DFT results

ZrTiRu2Rh2Al2 [R3m], temperature: 300
functional: HSE06
HSE06 lattice thermal conductivity κ_lat in the c direction at room temperature from the phonon Boltzmann equation: 23.77 W/mK